{"compound": "bilayer of ZrSSe (Se-Zr-S from the bottom) on GaSe midway between AbbA BcA and AbbA CaB stacking", "system": "sites lettered from the bottom, anions in capitals, strained to a common lattice", "method": "optB86b-vdW", "remark": "not checked against measurements; sensitive to the choice of valence shells", "energy relative to AbbA BcA stacking [meV per unit cell]": 20.78, "interlayer spacing between the facing atomic planes [Å]": 3.235}
{"compound": "parallel bilayer of CdI2-type ZnBr2 on GaSe in AbbA CaB stacking", "system": "sites lettered from the bottom, anions in capitals, strained to a common lattice", "method": "LDA", "remark": "not checked against measurements", "energy relative to AbbA BcA stacking [meV per unit cell]": 3.02, "interlayer spacing between the facing atomic planes [Å]": 3.144, "electrostatic potential step (vacuum above minus below) [mV]": 115.4, "interlayer shear mode of rigid layers [cm-1]": 13.4, "interlayer breathing mode of rigid layers [cm-1]": 25.9}